Computed values

crystal	symmetry	case	observed	theory	remark	result
Co3GeSi2	P6/mmm	-	-	r2SCAN	-	E_form -0.3 eV per atom
CaReN₃	#15	-	-	HSE06	-	net spin moment 0.0 μB/atom
Li2ZnGe	F-43m	-	-	r2SCAN+rVV10	-	calculated band-gap energy 0.3 eV
SrCrHf₇O₁₆	#1	-	-	PBE0	-	E_form -3.4 eV per atom
elpasolite cesium sodium yttrium fluoride(210) slab	-	-	-	r2SCAN	-	surface energy γ 0.4 J m-2
Zn₂Sn₂Sb₃As	#5	-	-	r2SCAN+rVV10	-	atomic volume 30 Å³ per atom
Y₄TeS₂	#63	-	-	r2SCAN+rVV10	-	bulk modulus 80 GPa
ScAl₃N₄	#6	-	-	r2SCAN+rVV10	-	crystallographic density Dx 3.35 g/cm³; E_hull (compound itself excluded from the hull) 148 meV/atom; atomization energy per atom 6.00 eV per atom
Cd₂TeSe	#115	-	-	the study of doping limits (r2SCAN+rVV10, against HSE06's band edges)	-	upper limit of the Fermi level under n-type doping, measured down from the CBM -0.66 eV; p-type Fermi-level pinning energy above the valence-band maximum -0.18 eV
CsCdInF₆	#74	element: F	-	r2SCAN-L	-	derivative of the average ¹⁹F chemical shielding with respect to volumetric strain 1.00 ppm per %; Ω_max(¹⁹F) 79 ppm
Fe₃Ni₁₃	#123	-	-	r2SCAN, from the Fermi surface	-	⟨ωp⟩ 6.07 eV
CuIn₃P₂Te₂(110) slab	#42	-	-	r2SCAN	-	surface energy γ 0.8 J m-2
Sr2NbO3N	Cmcm	-	-	r2SCAN	-	E_form -2.7 eV per atom
Dy₂Cu₁₂Ga₅(123̄2) slab	#166	-	-	r2SCAN	-	surface energy γ 1.4 J m-2
Cu2ZnSiS4	Pc	(010) surface	-	the study of adsorption in HSE06 (starting from r2SCAN's structures)	-	hybrid-DFT (HSE06) adsorption energy for *H 1.50 eV
BeGeP₂	#122	-	-	derived from a search for surface states (r2SCAN)	may differ on a face or cut of like energy	surface band gap as a percentage of the bulk gap at the semi-local level 61 %
γ′-Fe₃PdN	-	-	-	r2SCAN	-	crystallographic density Dx 8.38 g/cm³; E_hull (compound itself excluded from the hull) -29 meV/atom; atomization energy per atom 4.72 eV per atom; Fermi-level density of states 0.66 per eV per atom
Ag7ZnCr8Zr8S32	Fmm2	-	-	r2SCAN	-	crystallographic density Dx 4.34 g/cm³; E_hull (compound itself excluded from the hull) 22 meV/atom; atomization energy per atom 4.58 eV per atom; Fermi-level density of states 0.19 per eV per atom
V₂AlS	#194	NM calculation	-	r2SCAN	-	atomic volume 15 Å³ per atom
MnCoAl₂	#123	-	-	r2SCAN	-	max. atomic moment 2.90 Bohr magnetons; μ0M 0.60 T; unsigned degree of spin polarisation at EF 10 %; E(lowest non-FM order) − E(FM) 58 meV per magnetic atom
MnRh	Pm-3m	double counting: fixed, kelvin: 600	-	r2SCAN+DMFT at 600 K with a fixed double counting	-	relative DMFT spectral weight of the magnetic ions at the poorer gap edge (taken as 0 for no gap or a gap set by a wide band) 0.00 %
BiPdS(100) slab	#198	-	-	the study of adsorption in HSE06 (starting from r2SCAN's structures)	-	hybrid-DFT (HSE06) adsorption energy for *H 0.03 eV; hybrid-DFT (HSE06) adsorption energy for *S 0.30 eV; E_ads(H) − E_ads(S) (HSE06) -0.27 eV
Y6Bi17TcO36	P1	-	-	HSEsol	-	atomic volume 17 Å³ per atom
MgZn₄Te₅	#156	Tl dopant on a Mg site (TlMg)	-	r2SCAN+rVV10, against HSE06's band edges	-	donor level below the CBM 1.15 eV; acceptor transition level relative to the valence band maximum 1.14 eV; depth of the deepest CTL from the closest band edge 1.14 eV
TmAgPb(303̄1) slab	#189	-	-	r2SCAN	-	surface energy γ 1.0 J m-2
SVPO	#12	-	-	HSE06	-	static k value 19
Sc₅Ge₂(111) slab	#15	-	-	r2SCAN	on (111), next to Sc	DFT-r2SCAN reaction barrier for NH₃ dissociation from the adsorbed molecular precursor 0.64 eV; r²SCAN co-adsorption energy of adjacent NH₃ fragments -2.57 eV; r²SCAN transition state energy for dissociative chemisorption of NH₃ -0.531 eV
MgCdZn₂Se₄	#121	-	-	TASK	-	calculated Eg^dir − Eg (TASK) 0.00 eV
DyVO₃	#62	-	-	r2SCAN+U	-	E_form -3.3 eV per atom
BaIn₂Sb₄	#62	-	band gap = 0.1 eV (approximate)	HSE06	-	calculated min. direct gap 0.64 eV; calculated band gap in the presence of spin-orbit coupling 0.48 eV
Ca₂Rh₁₂Sn₇	#174	-	-	r2SCAN	-	E_form -0.5 eV per atom
Ag2InTe3	Imm2	-	-	r2SCAN+rVV10	-	net spin moment 0.0 μB/atom